Simulation summary

ωB97M-V/SMD//B3LYP-D4 run on reaction of Si(NH2)F2-NHSiH3 (cluster model of silicon nitride) with HO2⁻ in water that cleaves the Si-N bond of the cluster while leaving the O-O bond of HO2⁻ intact, 3 further explicit waters, etchant at 1 mol/L, associative path (remark: this method missed its lab check) finished: electronic energy of INT3 (adduct) relative to the separated reactants = -125.2 kJ/mol, electronic energy of TS4 (H transfer) relative to the separated reactants = -93.9 kJ/mol, E_rel of intermediate 4 (adduct, electronic energy, zero at isolated reactants) = -121.5 kJ/mol, electronic energy of TS5 (Si–N bond cleavage) relative to the separated reactants = -86.8 kJ/mol, ΔEel(separated reactants → product complex) = -121.4 kJ/mol